{"compound": "rock-salt zirconium carbide", "space_group": "Fm-3m", "method": "GGA-PBE", "elastic modulus C44 [GPa]": 153.6, "expt.": "C44 = 160 GPa (rock salt (B1))"}